1. RbAgMnTe2 (Cmme): r2SCAN+rVV10 electron occupation of the 4p subshell per rubidium atom 6.0, Rb 4p-band center vs. VBM (occupied states) -11.38 eV, electron occupation of the 4d subshell per silver atom 9.9, Ag 4d-band center vs. VBM (occupied states) -3.71 eV, electron occupation of the 3d subshell per manganese atom 5.5, Mn 3d-band center vs. VBM (occupied states) -2.73 eV
2. Mg3Ni2PdIn3 (P-62m): r²SCAN electron occupation of the 5p subshell per indium atom 2.8, EF-referenced center of mass of the occupied In 5p partial DOS -3.19 eV
3. GdYScSbO7 (Imma): r²SCAN average Bader charge of Gd 2.20 e, average Bader charge of Y 2.27 e, average Bader charge of Sc 2.13 e, average Bader charge of Sb 3.09 e, average Bader charge of O -1.38 e
4. Rh4InSb3 (Pm): r²SCAN heat of formation -0.54 eV/atom
5. SrAc2H8 (Immm): r2SCAN shifted to the HSE06 gap n(0) 2.23, high-frequency dielectric constant 4.96, optical constant n at 589 nm 2.35, birefringence in the long-wavelength limit 0.036, refractive-index anisotropy at 589 nm 0.041, direct absorption onset at α = 1 μm⁻¹ 3.54 eV
6. BaCa4Mg (Pmma): r²SCAN heat of formation 0.01 eV/atom
7. Sc4NiZn2Ga (R-3m): r²SCAN bulk modulus K 91 GPa
8. G-phase Nb6Co16Ge7: r²SCAN minimum cobalt–germanium bond distance d_min 2.32 angstrom, minimum niobium–cobalt bond distance d_min 2.77 angstrom